{"formula": "Zn-Si co-doped wurtzite AlN with 16.7% Zn and 16.7% Si on the cation sites", "case": "biaxially strained (0%) (0001) film, single Al32Zn8Si8N48 SQS, coherent polarization reversal through the layered hexagonal phase", "xc": "r2SCAN+rVV10", "volume per cation site (TS) [Å³]": 19.11, "lattice parameter ratio c/a of the transition-state structure": 1.484, "theoretical energy band gap (at the transition state) [eV]": 3.0}
{"formula": "wz-AlN with Y on 25% of all cation sites, added plane by plane to adjacent (0001) layers", "case": "σ = 0, Al36Y12N48 cell, lowest unconstrained +P → −P path found for 48 f.u.", "xc": "r2SCAN+rVV10", "volume per cation site (TS) [Å³]": 24.30, "lattice parameter ratio c/a of the transition-state structure": 1.635, "theoretical energy band gap (at the transition state) [eV]": 2.7}
{"formula": "layered hexagonal AlN co-doped with 6.25 cat% Mg and 2.08 cat% Mo, held flat", "case": "fully relaxed, single Al44Mg3MoN48 SQS", "xc": "r2SCAN+rVV10", "V/N_cation [Å³]": 19.72, "c-to-a ratio": 1.257}
{"formula": "polar orthorhombic (Pca21) HfO2 with N on 3.12% of the anion sites and compensating vacancies on 1.56% of the O sites", "case": "clamped to the polar phase's (111) plane at +2% biaxial strain, in its own lowest orientation, Hf32O61N2 cell", "xc": "r2SCAN+rVV10", "V/N_cation [Å³]": 34.02, "average in-plane stress (positive = tensile, negative = compressive) [GPa]": 7.2}
{"formula": "vacancy-compensated Er-doped Pca2₁ ZrO2, Er on 6.25% of cation sites and vacancies on 1.56% of O sites", "case": "(111)-oriented film at -2% biaxial strain, single Zr30Er2O63 special quasirandom structure, lowest unconstrained polarization-switching path found for 32 formula units", "xc": "r2SCAN+rVV10", "remark": "4f levels left out", "volume per cation site (TS) [Å³]": 33.69, "theoretical energy band gap (at the transition state) [eV]": 4.1}
{"formula": "antipolar orthorhombic (Pbca) HfO2 co-doped with 3.12 cat.% Ba and 3.12 cat.% Mo", "case": "fully relaxed, single Hf30BaMoO64 SQS", "xc": "r2SCAN+rVV10", "V/N_cation [Å³]": 33.26}
{"formula": "vacancy-compensated La-doped Pca2₁ ZrO2, La on 6.25% of cation sites and vacancies on 1.56% of O sites", "case": "(001) layer under equibiaxial strain of +1%, one Zr30La2O63 special quasi-random cell, domain-wall-free switching through Pbcm with oxygen displaced across the cation layers", "xc": "r2SCAN+rVV10", "volume per cation site (TS) [Å³]": 34.20, "theoretical energy band gap (at the transition state) [eV]": 3.7}
{"formula": "vacancy-compensated K-doped Pca2₁ Hf0.5Zr0.5O2, K on 6.25% of cation sites and vacancies on 4.69% of O sites", "case": "fully relaxed, single Hf15Zr15K2O61 SQS", "xc": "r2SCAN+rVV10", "remark": "a more distorted form of the stress-free polar phase is lower", "V/N_cation [Å³]": 33.89, "⟨δ_polar⟩ of the anions from fluorite sites [Å]": 0.302}
{"formula": "ZrO2 with the monoclinic P21/c structure, Y acceptors on 12.5% of the cation sublattice, O-site vacancies (3.12%) providing charge compensation", "case": "in-plane lattice fixed to the polar phase's (001) plane at 0% biaxial strain, most stable orientation of this phase, one Zr28Y4O62 special quasirandom structure", "xc": "r2SCAN+rVV10", "V/N_cation [Å³]": 35.48, "average in-plane stress (positive = tensile, negative = compressive) [GPa]": -0.9}
{"formula": "NaCl-type GaN with 12.5% Zn and 4.17% W substitution on the cation sublattice", "case": "fully relaxed, single Ga40Zn6W2N48 SQS", "xc": "r2SCAN+rVV10", "V/N_cation [Å³]": 19.06}
{"formula": "layered hexagonal AlN co-doped with 8.33 cat% Zn and 8.33 cat% Ti, held flat", "case": "lattice-matched in plane to wurtzite (0001), biaxially strained by -3%, one SQS supercell (Al40Zn4Ti4N48)", "xc": "r2SCAN+rVV10", "V/N_cation [Å³]": 18.71, "c-to-a ratio": 1.533, "average in-plane stress (positive = tensile, negative = compressive) [GPa]": -53.2}
{"formula": "vacancy-compensated Y-doped Pca2₁ HfO2, Y on 12.5% of cation sites and vacancies on 3.12% of O sites", "case": "(001)-oriented film at 0% biaxial strain, single Hf28Y4O62 special quasirandom structure, lowest unconstrained polarization-switching path found for 32 formula units", "xc": "r2SCAN+rVV10", "volume per cation site (TS) [Å³]": 33.82, "theoretical energy band gap (at the transition state) [eV]": 4.5}
{"formula": "ZrO2 in the antipolar orthorhombic Pbca structure with a non-compensated O vacancy content of 3.12% (per O site)", "case": "pseudomorphic to the polar phase's (001) plane biaxially strained by -2%, adopting its own minimum-energy orientation, Zr32O62 cell", "xc": "r2SCAN+rVV10", "V/N_cation [Å³]": 33.69, "average in-plane stress (positive = tensile, negative = compressive) [GPa]": 1.2}
{"formula": "Ce-doped polar orthorhombic Hf0.5Zr0.5O2 (Pca2₁) with Ce on 12.5% of cation sites", "case": "(111)-oriented film at -2% biaxial strain, single Hf14Zr14Ce4O64 special quasirandom structure, lowest unconstrained polarization-switching path found for 32 formula units", "xc": "r2SCAN+rVV10", "volume per cation site (TS) [Å³]": 34.13, "theoretical energy band gap (at the transition state) [eV]": 2.5}
{"formula": "vacancy-compensated Ba-doped Pca2₁ Hf0.25Zr0.75O2, Ba on 3.12% of cation sites and vacancies on 1.56% of O sites", "case": "fully relaxed, single Zr24Hf7BaO63 SQS", "xc": "r2SCAN+rVV10", "V/N_cation [Å³]": 34.03, "⟨δ_polar⟩ of the anions from fluorite sites [Å]": 0.290}
{"formula": "Li-Sc co-doped wurtzite ZnO with 4.17% Li and 4.17% Sc on the cation sites", "case": "σ = 0, Zn44Li2Sc2O48 SQS (one configuration), homogeneous P reversal, wurtzite → h-BN-like → inverted wurtzite", "xc": "r2SCAN+rVV10", "volume per cation site (TS) [Å³]": 22.46, "lattice parameter ratio c/a of the transition-state structure": 1.300, "theoretical energy band gap (at the transition state) [eV]": 1.5}
{"formula": "Ca-Zr co-doped wurtzite GaN with 16.7% Ca and 16.7% Zr on the cation sites", "case": "biaxially strained (0%) (0001) film, single Ga32Ca8Zr8N48 SQS, coherent polarization reversal through the layered hexagonal phase", "xc": "r2SCAN+rVV10", "volume per cation site (TS) [Å³]": 24.54, "lattice parameter ratio c/a of the transition-state structure": 1.500, "theoretical energy band gap (at the transition state) [eV]": 1.8}
{"formula": "antipolar orthorhombic (Pbca) HfO2 with Se on 1.56% of the anion sites", "case": "stress-free, Hf32O63Se cell", "xc": "r2SCAN+rVV10", "V/N_cation [Å³]": 33.28}
{"formula": "O-doped layered hexagonal Al0.75Sc0.25N, held flat, with O on 6.25% of anion sites and 2.08% of cation sites vacant for compensation", "case": "lattice-matched in plane to wurtzite (0001), biaxially strained by +3%, one SQS supercell (Al35Sc12N45O3)", "xc": "r2SCAN+rVV10", "V/N_cation [Å³]": 20.63, "c-to-a ratio": 1.304, "average in-plane stress (positive = tensile, negative = compressive) [GPa]": -10.1}
{"formula": "NaCl-type AlN with 12.5% Ga and 12.5% Y substitution on the cation sublattice", "case": "fully relaxed, single Al36Ga6Y6N48 SQS", "xc": "r2SCAN+rVV10", "V/N_cation [Å³]": 18.53}
{"formula": "polar orthorhombic (Pca21) ZrO2 with Sn on 6.25% of the cation sites", "case": "(001) film at 0% biaxial strain, one quasi-random Zr30Sn2O64 cell, uniform polarization reversal with oxygen crossing the cation planes, through Pbcm", "xc": "r2SCAN+rVV10", "volume per cation site (TS) [Å³]": 33.06, "theoretical energy band gap (at the transition state) [eV]": 4.3}
{"formula": "vacancy-compensated La-doped Pca2₁ HfO2, La on 6.25% of cation sites and vacancies on 1.56% of O sites", "case": "ε = +1% (biaxial), (111) film, Hf30La2O63 SQS supercell, uniform P reversal along the tetragonal-mediated path", "xc": "r2SCAN+rVV10", "volume per cation site (TS) [Å³]": 34.04, "theoretical energy band gap (at the transition state) [eV]": 3.9}
{"formula": "ZnO:Se (wurtzite, 8.33% of anion sites substituted)", "case": "σ = 0, Zn48O44Se4 cell, lowest unconstrained +P → −P path found for 48 f.u.", "xc": "r2SCAN+rVV10", "volume per cation site (TS) [Å³]": 25.23, "lattice parameter ratio c/a of the transition-state structure": 1.610, "theoretical energy band gap (at the transition state) [eV]": 1.1}
{"formula": "polar orthorhombic (Pca21) HfO2 with Ti on 6.25% of the cation sites", "case": "(001) film at 0% biaxial strain, one quasi-random Hf30Ti2O64 cell, lowest unconstrained path found for polarization reversal in 32 formula units", "xc": "r2SCAN+rVV10", "volume per cation site (TS) [Å³]": 32.89, "theoretical energy band gap (at the transition state) [eV]": 3.4}
{"formula": "Y-substituted Pbca HfO2 (antipolar orthorhombic), Y/(all cations) = 6.25%, compensating O vacancy site fraction = 1.56%", "case": "in-plane lattice fixed to the polar phase's (001) plane at 0% biaxial strain, most stable orientation of this phase, one Hf30Y2O63 special quasirandom structure", "xc": "r2SCAN+rVV10", "V/N_cation [Å³]": 33.41, "average in-plane stress (positive = tensile, negative = compressive) [GPa]": 1.0}
{"formula": "tetragonal P42/nmc HfO2 with Al and Mo substituting 12.5% and 6.25% of the cations, respectively", "case": "fully relaxed, single Hf26Al4Mo2O64 SQS", "xc": "r2SCAN+rVV10", "remark": "the tetragonal cell is distorted, and is tetragonal only on average", "V/N_cation [Å³]": 32.65}
{"formula": "Be-Ti co-doped wurtzite AlN with 25% Be and 25% Ti on the cation sites", "case": "zero external stress, single Al24Be12Ti12N48 SQS cell, lowest-lying free (unconstrained) switching path found, 48-f.u. cell", "xc": "r2SCAN+rVV10", "volume per cation site (TS) [Å³]": 20.59, "lattice parameter ratio c/a of the transition-state structure": 1.558, "theoretical energy band gap (at the transition state) [eV]": 1.9}
{"formula": "vacancy-compensated Nd-doped Pca2₁ ZrO2, Nd on 6.25% of cation sites and vacancies on 1.56% of O sites", "case": "uniform switching with polar-spacer interchange, (111) film, ε_biax = -2%, one quasirandom Zr30Nd2O63 cell", "xc": "r2SCAN+rVV10", "remark": "4f levels left out", "volume per cation site (TS) [Å³]": 33.94, "theoretical energy band gap (at the transition state) [eV]": 3.9}
{"formula": "layered hexagonal (held flat) GaN with Lu on 33.3% of the cation sites", "case": "clamped to the wurtzite phase's (0001) plane at -2% biaxial strain, one quasi-random Ga32Lu16N48 cell", "xc": "r2SCAN+rVV10", "V/N_cation [Å³]": 25.46, "c-to-a ratio": 1.650, "average in-plane stress (positive = tensile, negative = compressive) [GPa]": -18.1}
{"formula": "polar orthorhombic (Pca21) ZrO2 with Ba on 6.25% of the cation sites and W on 6.25% of the cation sites", "case": "zero external stress, single Zr28Ba2W2O64 SQS cell, lowest-lying free (unconstrained) switching path found, 32-f.u. cell", "xc": "r2SCAN+rVV10", "volume per cation site (TS) [Å³]": 35.18, "theoretical energy band gap (at the transition state) [eV]": 3.1}
{"formula": "O-doped wurtzite AlN with O on 6.25% of anion sites and charge-compensating vacancies on 2.08% of cation sites", "case": "(0001) film at +2% biaxial strain, Al47N45O3 cell, lowest unconstrained path found for polarization reversal in 48 formula units", "xc": "r2SCAN+rVV10", "volume per cation site (TS) [Å³]": 21.49, "lattice parameter ratio c/a of the transition-state structure": 1.564, "theoretical energy band gap (at the transition state) [eV]": 3.9}
{"formula": "rock salt GaN with P on 4.17% of the anion sites", "case": "no external stress, supercell composition Ga48P2N46", "xc": "r2SCAN+rVV10", "V/N_cation [Å³]": 20.83}